Computed values

[r2SCAN on r2SCAN+rVV10 geometries] α-cristobalite SiO2(101) with 4.9 Q³ silanols/nm², surface O atom (bonded to Si, and to Si of the adsorbate; 0.1 Å above the adsorbate-free surface's top heavy atom) beside the adsorbed product of the step O-SiMe2(NMe2)* → O-SiHMe2* + MeN=CH2 (earlier: SiMe2(NMe2)2 binds at O-H and loses NMe2 as HNMe2), surface concentration Γ = 0.61 nm⁻² (remark: the product may have lower forms): ground-state q_Bader(O) = -1.63 e, net Bader charge of the core-ionized oxygen atom, core-hole charge included = -0.91 e